First-principles data

In2Sb2Te5Se, 2D form by PBEsol → mixing enthalpy ΔH_mix with respect to InSbTe3 and InSbSe3 in the same 2D structure 16.84 meV atom⁻¹
In2Sb2TeSe5, sheet by r2SCAN (remark: doubtful: it includes the strain energy of another functional's geometry) → mixing enthalpy ΔH_mix with respect to InSbTe3 and InSbSe3 in the same 2D structure 23.13 meV atom⁻¹
InSbTe2Se, sheet by LDA (remark: doubtful: it includes the strain energy of another functional's geometry) → mixing enthalpy ΔH_mix with respect to InSbTe3 and InSbSe3 in the same 2D structure 21.76 meV atom⁻¹